With PBEsol ΔSCF on r2SCAN+rVV10 geometries, we obtain for a C atom (in C5H14InO; bonded to H, O and 2 C) of reacted InMe2(OiPr) (turned into C5H14InO (with H from the slab, on O)) on low-cristobalite SiO₂ (101) facet terminated by single silanols at 4.9/nm² (adsorbed at a surface density of 0.61 × 10¹⁴ per cm²) (remark: not checked against measurements; other products may be lower) a core-level C 1s binding-energy shift (relative to C bonded to H, O and 2 C in gaseous InMe2(OiPr)) of 1.29 eV.